Calculated properties

## the aqueous cleavage of the Si-N bond of Si(NH2)3-NH2 (a cluster model of silicon nitride) by HF, 6 further explicit waters, etchant at 1 mol/L, an alternative to the lowest path found, associative path
r²SCAN-D4/SMD//B3LYP-D4 results
remark: this method missed its lab check; ωB97M-V's Si-N barriers are far below those from measured etch rates
effective activation Gibbs energy at 25 °C (maximum rise above the lowest preceding minimum, reactants included): 32.0 kJ/mol

## hydrolysis of the Ge–Si bond in the SiGe cluster model Ge(SiH3)(OH)2-SiH3 by H2O in aqueous solution, pure water, 4 explicit water molecules added, via the associative pathway
r²SCAN-D4/SMD//B3LYP-D4 results
remark: this method missed its lab check; ωB97M-V's barriers for Ge and SiGe are far above those from measured etch rates
effective activation Gibbs energy at 25 °C (maximum rise above the lowest preceding minimum, reactants included): 140.2 kJ/mol
log10 of the per-bond transition state theory rate in s⁻¹ at 25 °C in pure H2O: -11.8

## Si-Si bond cleavage in Si(SiH3)2(OH)-SiH3 (a cluster model of silicon) by NH3 in aqueous solution, with 3 extra explicit water molecules and 1 M etchant, via a direct route with no adduct, other than the lowest route identified
LC-ωPBE-D3(BJ)/SMD//B3LYP-D4 results
remark: this method missed its lab check
effective activation Gibbs energy at 25 °C (maximum rise above the lowest preceding minimum, reactants included): 132.3 kJ/mol

## the aqueous oxidation of the Si-Si bond of SiF3-SiH2PH2 (a cluster model of phosphorus-doped silicon) by HO2⁻, 3 further explicit waters, etchant at 1 mol/L, multistep oxidation
LC-ωPBE-D3(BJ)/SMD//B3LYP-D4 results
remark: this method missed its lab check
effective activation Gibbs energy at 25 °C (maximum rise above the lowest preceding minimum, reactants included): 51.2 kJ/mol
log10 k (Eyring, per bond, k in s⁻¹, 25 °C, 1 M etchant): 3.8

## Si–O bond cleavage in Si(OH)2F-OSi(OH)3 (a cluster model of SiO2) by HF2⁻ in aqueous solution, 6 added explicit waters, c(etchant) = 1 mol/L, associative path instead of the lowest path located
PBE0-D3(BJ)/SMD//B3LYP-D4 results
remark: this method missed its lab check
effective activation Gibbs energy at 25 °C (maximum rise above the lowest preceding minimum, reactants included): 52.5 kJ/mol

## cleavage of the Hf-O bond in Hf(OSiH3)2(OH)-OSiH3 (a model cluster for Hf silicate) by aqueous HF, pathway with the entering group first bound to the metal, at 1 M etchant with 3 more explicit waters
PBE0-D3(BJ)/SMD//B3LYP-D4 results
remark: this method missed its lab check; the metal has fewer neighbors than in many solids, so may react far more easily than its film; the metal may hold too few waters; ωB97M-V's barriers on metals are below measured ones; forms with a further bridge, which can be much lower, were left out
effective activation Gibbs energy at 25 °C (maximum rise above the lowest preceding minimum, reactants included): 64.7 kJ/mol
log10 k (Eyring, per bond, k in s⁻¹, 25 °C, 1 M etchant): 1.5

## B(OH)2-OSi(OH)3 + OH⁻ reaction in water (B–O cleavage, borosilicate glass cluster model), no explicit water beyond the model, etchant concentration 1 mol·L⁻¹, associative mechanism
DLPNO-CCSD(T)/CBS//B3LYP-D4 plus ωB97M-V/SMD solvation results
remark: this method missed its lab check; with so few waters the barrier may be far off
effective activation Gibbs energy at 25 °C (maximum rise above the lowest preceding minimum, reactants included): 55.4 kJ/mol
log10 k (Eyring, per bond, k in s⁻¹, 25 °C, 1 M etchant): 3.1

## aqueous oxidation of the Si-H bond of Si-H on the dimer of a nine-atom cage cut from Si(100) and capped with H (a cluster model of silicon) by ClO⁻, 3 additional explicit water molecules, 1 M etchant, single-step oxidation, alternative to the lowest pathway found
LC-ωPBE-D3(BJ)/SMD//B3LYP-D4 results
remark: this method missed its lab check; only the oxidant's O transfer was searched, and its Cl transfer may be much faster
effective activation Gibbs energy at 25 °C (maximum rise above the lowest preceding minimum, reactants included): 122.9 kJ/mol

## Si–Ge bond cleavage in SiH(GeH3)F-GeH3 (a cluster model of SiGe) by OH⁻ in aqueous solution, with 3 extra explicit water molecules and 1 M etchant, via an associative route
ωB97M-V/SMD//B3LYP-D4 results
remark: this method missed its lab check; ωB97M-V's barriers for Ge and SiGe are far above those from measured etch rates
effective activation Gibbs energy at 25 °C (maximum rise above the lowest preceding minimum, reactants included): 32.5 kJ/mol
log10 k (Eyring, per bond, k in s⁻¹, 25 °C, 1 M etchant): 7.1
log k_2 (Eyring, per bond, k_2 in M⁻¹ s⁻¹, 25 °C, infinite dilution): 7.1

## aqueous cleavage of the Si-Cl bond of Si(OSiH3)3-Cl (a cluster model of SiO2 with leftover Cl) by F⁻, with 3 extra explicit water molecules and 1 M etchant, via an associative route
ωB97M-V/C-PCM//B3LYP-D4 results
remark: this method missed its lab check
effective activation Gibbs energy at 25 °C (maximum rise above the lowest preceding minimum, reactants included): 34.5 kJ/mol
log10 k (Eyring, per bond, k in s⁻¹, 25 °C, 1 M etchant): 6.7

## the aqueous cleavage of the Si-Si bond of Si(OH)3-SiH2SiH3 (a cluster model of silicon) by F⁻, 3 further explicit waters, etchant at 1 mol/L, associative path
ωB97M-V/SMD//B3LYP-D4 results
remark: this method missed its lab check
effective activation Gibbs energy at 25 °C (maximum rise above the lowest preceding minimum, reactants included): 39.1 kJ/mol
log10 k (Eyring, per bond, k in s⁻¹, 25 °C, 1 M etchant): 5.9
log k_2 (Eyring, per bond, k_2 in M⁻¹ s⁻¹, 25 °C, infinite dilution): 5.9

## SiH(SiH3)F-SiH3 + H2O2 + F⁻ in water, oxidation at the Si-Si bond (cluster model of silicon), nonconcerted oxidation, 3 additional explicit H₂O, 1 M preformed etchant complex
LC-ωPBE-D3(BJ)/SMD//B3LYP-D4 results
remark: this method missed its lab check
free energy of activation ΔG_act (25 °C, max. rise from reactants or any prior minimum, even off-path): 68.0 kJ/mol
base-10 logarithm of the per-bond Eyring rate in s⁻¹ at 25 °C and a pre-associated etchant concentration of 1 mol L⁻¹: 0.9

## the aqueous cleavage of the Ge-O bond of Ge(OGeH3)2(OH)-OGeH3 (a cluster model of GeO2) by HF, 3 further explicit waters, etchant at 1 mol/L, associative path
LC-ωPBE-D3(BJ)/SMD//B3LYP-D4 results
remark: this method missed its lab check
effective activation Gibbs energy at 25 °C (maximum rise above the lowest preceding minimum, reactants included): 50.9 kJ/mol
log10 k (Eyring, per bond, k in s⁻¹, 25 °C, 1 M etchant): 3.9

## cleavage of the Ge–O bond by HF in water for the Ge(SiH3)3-OH cluster model of SiGe, 3 additional explicit water molecules, 1 M etchant, direct pathway without adduct formation
PBE0-D3(BJ)/SMD//B3LYP-D4 results
remark: this method missed its lab check
effective activation Gibbs energy at 25 °C (maximum rise above the lowest preceding minimum, reactants included): 68.5 kJ/mol
log10 k (Eyring, per bond, k in s⁻¹, 25 °C, 1 M etchant): 0.8

## the aqueous cleavage of the In-O bond of In(OH)2(H2O)-OSn(OH)3 (a cluster model of an oxide of In, Ga, Zn or Sn, such as IGZO or ITO) by HF2⁻, 3 further explicit waters, etchant at 1 mol/L, an alternative to the lowest path found, a path on which the metal first binds the new group
ωB97M-V/SMD//B3LYP-D4 results
remark: this method missed its lab check; the metal has fewer neighbors than in many solids, so may react far more easily than its film; the metal may hold too few waters; ωB97M-V's barriers on metals are below measured ones; forms with a further bridge, which can be much lower, were left out
effective activation Gibbs energy at 25 °C (maximum rise above the lowest preceding minimum, reactants included): 54.5 kJ/mol

## the aqueous cleavage of the W-O bond of WO2(OH)-OWO2OH (a cluster model of WO3) by H3PO4, 3 further explicit waters, etchant at 1 mol/L, a path on which the metal first binds the new group
LC-ωPBE-D3(BJ)/SMD//B3LYP-D4 results
remark: this method missed its lab check; the metal has fewer neighbors than in many solids, so may react far more easily than its film; the metal may hold too few waters; ωB97M-V's barriers on metals are below measured ones; forms with a further bridge, which can be much lower, were left out
effective activation Gibbs energy at 25 °C (maximum rise above the lowest preceding minimum, reactants included): 50.9 kJ/mol
log10 k (Eyring, per bond, k in s⁻¹, 25 °C, 1 M etchant): 3.9